First-principles data

* bare Ru(0001), band of the skeletal bend at Ru bonded to C and 9 Ru (mixed with the skeletal bend at CH2 bonded to C and three Ru; antisymmetric Ru-C stretch of CH2 bonded to C and three Ru; one mode per cell) at the reacting site before the step Et* → CH2=CH2* + H* (earlier: Et is adsorbed alone), 1.0 nm² cell: r2SCAN+rVV10 (remark: not checked against measurements) absolute IR intensity A per cell (E-field perpendicular to the surface) 0.0 km/mol
* single Cu adatom at an A step (with a square microfacet) of Ti(0001): transition-state theory on RPBE with PBEsol's prefactor (remark: the same calculation in r2SCAN+rVV10 missed its lab check on barriers; the prefactor is assumed, and may be tenfold off) Γ$_{ex}$ per path for step descent at 25 °C 39000 s⁻¹, Γ$_{ex}$ per path for step descent at 100 °C 1.4e+06 s⁻¹, Γ$_{ex}$ per path for step descent at 250 °C 8.4e+07 s⁻¹, Γ$_{ex}$ per path for step descent at 400 °C 8e+08 s⁻¹
* hydroxylated α-cristobalite SiO$_2$(101) (single silanols, 4.9 OH/nm²), band of the bend of OH bonded to Si (mixed with the Si-O stretch of OH bonded to Si; the 3rd highest in wavenumber of 3 such; 2 modes per cell) at the reacting site before the step Sn-O-H* + HfCl4 → Sn-O-HfCl3* + HCl (earlier: SnCl4 binds at O-H and loses Cl as HCl, then H2O replaces the grafted group's Cl with OH, releasing HCl (three times)), A$_{cell}$ = 1.6 nm²: r2SCAN+rVV10 (remark: not checked against measurements) absolute IR intensity A per cell (E-field perpendicular to the surface) 29 km/mol
* indium zinc oxide (amorphous, 1 In per 5 Zn), O atom (bonded to 4 Zn; 3.77 Å from the defect) at interstitial H (charge +1; as a hydroxyl; nearest metals Zn at 2.4 Å, Zn at 2.5 Å, Zn at 2.5 Å, Zn at 2.6 Å and In at 2.7 Å): r2SCAN (remark: such values missed their lab check; a learned potential made the glass) ¹⁷O quadrupole coupling constant (C_Q) 1.24 MHz, asymmetry parameter of the nuclear quadrupole interaction 0.60
* BH2 adsorbed on Mo(110) precovered with 2.3 acac per nm², 1.75 nm² cell, acac: acetylacetonate: r2SCAN+rVV10//rev-vdW-DF2 (remark: the same calculation in rev-vdW-DF2 missed its lab check on clean surfaces; the layer rearranges into a higher form than its reference, and a lower one may exist; the layer has a lower arrangement that the search missed; the clean surface's cell may differ in width) weakening of adsorption relative to the clean surface (positive if weaker) 0.11 eV
* Rh(111) + 8.0 Br/nm² (adsorbed on the bare surface), reaction HBr(g) → Br(surface) + 1/2 H2(g), A = 0.75 nm² per surface cell: r2SCAN+rVV10 (remark: this method missed its lab check; r2SCAN+rVV10's magnetism here may be an artefact) average ΔE of reaction over the coverage range from zero to the present coverage -1.33 eV
* first transition state in the aqueous oxidation of the Si-P bond of Si(OH)3-PH2 (a cluster model of phosphorus-doped silicon) by HO2⁻, 3 further explicit waters, etchant at 1 mol/L, multistep oxidation; at this point: Si-O forms: B3LYP-D4/C-PCM internuclear distance of the scissile Si–P bond to the leaving group 2.266 angstrom, magnitude of the imaginary vibrational frequency 125 1/cm, bond-forming Si–O distance 2.302 angstrom, bond angle between the attacking and departing groups 78 deg
* cleavage of adsorbed cyclo[CH(SiI)CHCHCHCH] into adsorbed cyclopentadienyl and adsorbed SiI on the Si-terminated Mo$_5$Si$_3$(110) surface: rev-vdW-DF2 (remark: not checked against measurements; a bond is so stretched that an adsorbate may be little more than its pieces) reaction energy relative to isolated adsorbed species, without coadsorbate interactions 0.41 eV
* the gas-phase protolysis Ta(CH3)3Cl2 + HCOOH → Ta(HCOO)(CH3)3Cl + HCl: transition-state theory with Eckart tunneling on ωB97M-V//ωB97X-D3(BJ) (remark: this method missed its lab check on rates) log10 per-collision reaction probability (HPL, 100 °C) -6.0, log10 per-collision reaction probability (HPL, 200 °C) -5.9, log10 per-collision reaction probability (HPL, 300 °C) -5.8, log10 per-collision reaction probability (HPL, 400 °C) -5.7
* 4H-SiC (P63mc), B on C's site next to interstitial H, on the quasi-cubic site of C, net spin 1 μB at charge -1 and 0 μB at charge -2: DD-r2SCAN (remark: one charge is never the lowest (negative U); the pair isn't bound at some charges; one vibration describes it poorly; from an extrapolated curve; such barriers missed their lab check, and real ones can be far lower) Marcus barrier height for electron trapping at the defect with charge -1 0.01 eV
* Hf replacing Zn, plus added H, near the interface of an amorphous Al$_2$O$_3$ layer on amorphous InGaZn$_4$O$_7$, at a depth of 2.3 Å in amorphous InGaZn$_4$O$_7$ from interface 1: HSE06 (remark: one site in one model; its depth differs with its charge; not checked against measurements) detachment energy of hydrogen as a free atom when the Fermi level lies at the valence band edge of amorphous InGaZn$_4$O$_7$ 4.66 eV, dissociation energy for release of a free H atom, E$_F$ at midgap of a-InGaZn$_4$O$_7$ 3.43 eV
* (2×1) Ge(100) with one bromine atom chemisorbed on each atom of the surface dimers, etch step (*Ge)2(*GeBr)GeBr + H2O(g) → (*Ge)2(*GeBr)Ge(OH) + HBr(g) (H2O replacing Br), 1.28 nm² slab model: HSE06-D3(BJ)//r2SCAN+rVV10 with a ωB97M-V cluster correction (remark: not checked against measurements) E$_{ads}$ = E(surface + reactant) − E(surface) − E(reactant) -0.46 eV, E$_{rxn}$ (non-interacting products minus non-interacting reactants) 0.78 eV, adsorbed product complex energy with respect to the isolated reactants 0.50 eV, desorption energy of the gas-phase product 0.27 eV
* reactant complex for gas-phase abstraction from Nb(CH$_3$)$_3$Cl$_2$ by NH$_2$ to give Nb(CH$_2$)(CH$_3$)$_2$Cl$_2$ and NH$_3$, S = 1/2: ωB97X-D3(BJ) C-H internuclear distance for the bond broken in going from reactants to products 1.10 angstrom, C-H Mayer bond order (bond broken by the reaction) 0.94, N–H separation for the bond created by the reaction 2.66 angstrom, nitrogen-hydrogen bond order from Mayer analysis for the bond that the reaction forms 0.00
* gallium zinc oxide (amorphous, 1 Ga per 1 Zn), O atom (bonded to 2 Ga and 1 Zn; 2.78 Å from the defect) at an O vacancy holding one H (charge -1; as H on metal; the missing O was bonded to 2 Ga and 1 Zn; nearest metals Ga at 1.4 Å, Ga at 2.0 Å, Zn at 2.0 Å, Ga at 3.3 Å and Ga at 3.5 Å): r2SCAN (remark: such values missed their lab check; a learned potential made the glass; metals trap two of the electrons; includes a lasting rearrangement of the glass) ¹⁷O quadrupole coupling constant (C_Q) 5.57 MHz, asymmetry parameter of the nuclear quadrupole interaction 0.44
* clean AlN(10$\bar{1}$0) surface, C atom (in C2H5Zn; bonded to 3 H and C) of the adsorbed product of the step ZnEt2 → ZnEt* + Et*, at a coverage of 1.08/nm²: r2SCAN ΔSCF on r2SCAN+rVV10 geometries (remark: its lab check passed, but had no case like this; the product may have lower forms) BE(C 1s) relative to E$_{vac}$ of the surface prior to adsorption (single-line experimental calibration) 290.11 eV
* Al$_2$O$_3$ layer on the (0001) surface of GaN, O atom (bonded to 3 Al at 1.72 to 1.87 Å; 3.0 Å from the defect's centre; 2.9 Å into the amorphous Al2O3 from the interface at the Ga face (0001) of GaN) at interstitial H (charge -1; 4.2 Å into the amorphous Al2O3 from the interface at the Ga face (0001) of GaN) in a stack: PBEsol ΔSCF on HSE06 geometries (remark: atoms' shifts narrowly missed their lab check; one small model of the interface; the glass has partly ordered) O 1s binding energy shift relative to the average inside the defect-free amorphous Al$_2$O$_3$ -1.08 eV, O 1s ΔBE (initial-state part, ref. mean BE inside a-Al$_2$O$_3$ without the defect) -1.06 eV, O 1s final-state shift, referenced to the mean peak position in the interior of the pristine amorphous Al$_2$O$_3$ -0.02 eV